First-principles data

HfI4 adsorbate on the clean (0001) surface of ruthenium, molecularly adsorbed at 0.99 per nm² by vdW-DF2 (remark: partly dissociated, with a bond stretched by over 18%) -> shortest bond length between an Hf atom of the adsorbate and an Ru atom of the surface 2.53 angstrom